Simulation summary

Within PBEsol, rutile TiO2 with 4 Sc for Ti and 2 O vacancies in 8 formula units (lowest arrangement found, stress-free, space group P1) (remark: not checked against measurements; the rutile cell is probably only metastable) is found to have a share of O in the valence band edge of 0.95, a share of Ti in the conduction band edge of 0.80, a share of O in the conduction band edge of 0.10 and a share of Sc in the conduction band edge of 0.10.
Within r²SCAN-D4//PBE0-D3(BJ), the gas-phase reaction MeCpH → cyclo[C(CH2)CH2CHCHCH] + H (MeCpH: 1-methylcyclopentadiene) (remark: not checked against measurements) is found to have a reaction enthalpy at 298 K of 313.7 kJ/mol.